{"formula": "V2Mn", "sg": "I4/mmm", "case": "-1.5% biaxial strain in the (110) plane, other dimensions held", "xc": "DFT-r2SCAN", "remark": "without LO-TO splitting", "maximum zone-center phonon frequency (no LO-TO splitting) [cm⁻¹]": 384}
{"formula": "Cd4SSe2Te", "sg": "P-4m2", "case": "at 2 GPa", "xc": "Stillinger-Weber (force field)", "remark": "without LO-TO splitting", "maximum zone-center phonon frequency (no LO-TO splitting) [cm⁻¹]": 375}
{"formula": "tetragonal Li₂TlBiO₄", "sg": "I4̄2m", "xc": "DFT-HSE06", "remark": "without LO-TO splitting", "maximum zone-center phonon frequency (no LO-TO splitting) [cm⁻¹]": 516}
{"formula": "Sr2ScTaO6", "sg": "I4/m", "xc": "MACE-MPA-0 (machine-learned potential)", "remark": "without LO-TO splitting", "maximum zone-center phonon frequency (no LO-TO splitting) [cm⁻¹]": 793}